Simulation summary

crystal, symmetry, case, theory, remark, result
C, Fd-3m, "substitutional vanadium atom, charge: 0 e, spin state: S = 1/2, approximate point group: -42m (D2d)", PBEsol on HSE06 geometries, not a gapped ground state in this method, total spin population on the C atoms 0.16 electrons; total spin population on the V atoms 0.84 electrons
4H-SiC, -, "platinum substitutional on silicon (Pt_Si), 4H host, spin-1 center with charge 0 at the hexagonal silicon site, roughly Cs symmetric", HSE06, the ground state is unsure, total spin population on the C atoms 1.07 electrons; total spin population on the Pt atoms 0.66 electrons; total spin population on the Si atoms 0.27 electrons
HfO2, Pca21, "C on O's site next to Ta on Hf's site, charge 0, spin 1/2, on the O site with 3 Hf at a mean 2.10 Å, about C1 symmetry", PBEsol on HSE06 geometries, this charge is never the stable one; the electron may be partly the host's own, total spin population on the C atoms 0.61 electrons; total spin population on the Hf atoms 0.03 electrons; total spin population on the O atoms 0.27 electrons; total spin population on the Ta atoms 0.08 electrons
ordered Hf0.5Zr0.5O2, Pc, "carbon–magnesium complex (C_O–Mg_Hf), polar orthorhombic, layer-by-layer Hf/Zr ordering on (001), defect charge +1, total spin 1/2, O site (nearest neighbors: 2 Hf + 1 Zr, avg. 2.11 Å), defect point group ≈ C1", HSE06, this charge is never the stable one, total spin population on the C atoms 0.57 electrons; total spin population on the Hf atoms 0.06 electrons; total spin population on the Mg atoms 0.02 electrons; total spin population on the O atoms 0.29 electrons; total spin population on the Zr atoms 0.06 electrons